Simulation summary

| crystal | system | method | remark | smallest Ta-Ta separation within the cluster [Å] | nearest-neighbor distance to a surface O atom [Å] | net Bader charge of the cluster [e] | net spin magnetisation of the cluster by Hirshfeld partitioning [μ_B] | E_adh (vs. isolated cluster at its as-adsorbed geometry, positive if bound) [eV] |
|---|---|---|---|---|---|---|---|---|
| Ta_5 on TiN(111) with the next N plane completely substituted by O | lowest in energy among the flat-lying isomers | r2SCAN+rVV10 | an idealized termination; the flat form isn't level | 2.44 | 1.93 | 4.02 | 0.9 | 12.31 |